DFT results

Crystal; Space group; Case; Functional; Remark; Result
BaCu₂O₄; C2/m; temperature: 300; r2SCAN+U; -; "lattice thermal conductivity in its best direction at 300 K by the Boltzmann equation in r2SCAN+U 23.74 W/(m K); mean lattice thermal conductivity with one isotope of each element at 300 K by the Boltzmann equation in r2SCAN+U 9.90 W/(m K); share of the heat-carrying phonons' scattering that is by four-phonon collisions at 300 K by the Boltzmann equation in r2SCAN+U 11.8 %; free path beyond which half of the heat is carried at 300 K by the Boltzmann equation in r2SCAN+U 18.5 nm; lattice thermal conductivity along a at 300 K by the Boltzmann equation in r2SCAN+U 2.08 W/(m K); lattice thermal conductivity along b at 300 K by the Boltzmann equation in r2SCAN+U 23.74 W/(m K)"
Rb₂CuOsO₆; I4/mmm; temperature: 300; r2SCAN+U; without scattering by spins; "lattice thermal conductivity in its best direction at 300 K by the Boltzmann equation in r2SCAN+U 4.68 W/(m K); mean lattice thermal conductivity with one isotope of each element at 300 K by the Boltzmann equation in r2SCAN+U 3.52 W/(m K); lattice thermal conductivity along a at 300 K by the Boltzmann equation in r2SCAN+U 4.68 W/(m K); lattice thermal conductivity along b at 300 K by the Boltzmann equation in r2SCAN+U 4.68 W/(m K); lattice thermal conductivity along c at 300 K by the Boltzmann equation in r2SCAN+U 1.12 W/(m K)"
LuMoO₄; C2/c; temperature: 300; r2SCAN+U; without scattering by spins; "lattice thermal conductivity in its best direction at 300 K by the Boltzmann equation in r2SCAN+U 6.54 W/(m K); mean lattice thermal conductivity with one isotope of each element at 300 K by the Boltzmann equation in r2SCAN+U 5.96 W/(m K); lattice thermal conductivity along a at 300 K by the Boltzmann equation in r2SCAN+U 6.50 W/(m K); lattice thermal conductivity along b at 300 K by the Boltzmann equation in r2SCAN+U 4.82 W/(m K); lattice thermal conductivity along c at 300 K by the Boltzmann equation in r2SCAN+U 6.46 W/(m K)"
LiFe₂Rh₃O₈; P4₃32; temperature: 300, grain: 50; r2SCAN+U; without scattering by spins; "lattice thermal conductivity in its best direction at 300 K by the Boltzmann equation in r2SCAN+U 23.87 W/(m K); mean lattice thermal conductivity with one isotope of each element at 300 K by the Boltzmann equation in r2SCAN+U 23.91 W/(m K); lattice thermal conductivity along a at 300 K by the Boltzmann equation in r2SCAN+U 23.87 W/(m K); lattice thermal conductivity along b at 300 K by the Boltzmann equation in r2SCAN+U 23.87 W/(m K); lattice thermal conductivity along c at 300 K by the Boltzmann equation in r2SCAN+U 23.87 W/(m K)"